First-principles data

formula, space group, system, theory, remark, isotropic hf interaction constant a of ⁶⁹Ga [MHz], Ga-69 dipolar hyperfine constant A_dip (A∥ = A_iso + 2A_dip) [MHz]
alpha-GaN, -, "Sb_N center, charge +2, spin 1, about C1 symmetry, nucleus: Ga with 3 N at 1.91 to 1.92 Å and 1 Sb at 2.44 Å, 2.44 Å from the atom with the most spin", r2SCAN on HSE06 geometries, the ground state is unsure; the isotropic part lacks core polarization; in a test radical the isotropic part was over 25% off the all-electron value, -38.4, 1.82
beta-Ga2O3, C2/m, "C on O's site next to C on O's site, charge -1, spin 1/2, on the O site with 3 Ga at a mean 1.87 Å and the O site with 3 Ga at a mean 1.87 Å, about C2h symmetry, nucleus: Ga with 5 O at 1.96 to 2.25 Å and 1 C at 1.99 Å, 1.99 Å from the atom with the most spin, mean of 2 alike", PBEsol on HSE06 geometries, the isotropic part lacks core polarization, -79.5, 1.40